DFT results

formula	space group	system	theory	remark	result
trigonal TlHgInCl6	P312, no. 149	-	GGA-PBEsol	-	bulk elastic modulus 19 GPa
orthorhombic VFeIrPt	Pmmm, no. 47	-	GGA-PBEsol	doubtful	ν (Hill average) 0.238; aggregate compressional wave velocity V_P 5.450 km/s; speed of sound (shear waves, polycrystal) 3.197 km/s; Debye temperature (elastic) 446.3 K
tetragonal Sc2PS	P4/mmm, no. 123	-	DFT-LDA	-	average volume per atom 17.1 Å³ per atom
monoclinic SeS2	C2, no. 5	uniaxial strain ∥ [010]: +0.5%	DD-RSH-CAM	-	computed band gap E_g 2.60 eV